Q: What does r²SCAN give for CdHgSeTe [Pm] (+1.6% uniaxial strain along [001], other dimensions held)?
A: The ⟨d_NN⟩ is 2.733 Å, the smallest first-neighbour distance of selenium is 2.688 Å and the longest Se bond length in the first coordination shell is 2.753 Å.

Task: estimate the r²SCAN result for wurtzite boron phosphide (+0.8% [11-20] uniaxial strain).
Answer: theoretical band-gap energy 1.2 eV
As measured, unstrained BP (zincblende, F-43m) has a band gap of 2.1 eV (300 K).

Task: estimate the r²SCAN result for monoclinic Cu2AuAg6Sn3 [C2/m] (remark: doubtful: the cell and its end members may not have kept one structure).
Answer: mixing energy relative to AuAg2Sn and CuAg2Sn in the P4/mmm structure 6.496 meV/atom

Q: What does r2SCAN50 give for Cd5S2Se2Te [R3m]?
A: The theoretical band-gap energy is 3.0 eV.

Task: estimate the PET-OMAD-S (machine-learned potential) result for orthorhombic WTa3C4 [Amm2].
Answer: B_0 248 GPa

Task: estimate the RS-DDH result for NaLi2SeCl [I4mm].
Answer: theoretical band-gap energy 4.6 eV

Task: estimate the HSE06 result for MgCd4O5 [I-4].
Answer: electron band mass 0.22 mₑ

Q: What does WC give for tetragonal KAlS2 [P-4m2]?
A: The atomic volume is 26 Å³/atom.

Q: What does r2SCAN+rVV10 give for Hf4S5Te3 [P3m1]?
A: The theoretical band-gap energy is 0.0 eV.

Q: What does BEEF-vdW give for monoclinic Na5Li3S4 [Pm]?
A: The atomic volume is 19 Å³/atom.

Task: estimate the PBEsol result for δ-AuSn.
Answer: resistivity ρ at 300 K 11 μΩ cm
In the lab, it shows a resistivity of 8 μΩ cm (298 K).

Q: What does PET-OMat-S (machine-learned potential) give for cubic Zr6GaSi [Pm-3]?
A: The atomic volume is 20 Å³/atom.

Task: estimate the r²SCAN result for monoclinic Ti4PAsBiSb [P2/m].
Answer: formation enthalpy -0.8 eV/atom

Q: What does HISS give for trigonal HgB2C8N8 [P-3m1]?
A: The theoretical band-gap energy is 7.3 eV.

Q: What does r²SCAN give for monoclinic Sr2ZnCdO2Se2 [Cm]?
A: The static ε_r is 10.

Task: estimate the SevenNet-l3i5 (machine-learned potential) result for monoclinic Ca2YAgSe4 [P2/m].
Answer: atomic volume 25 Å³/atom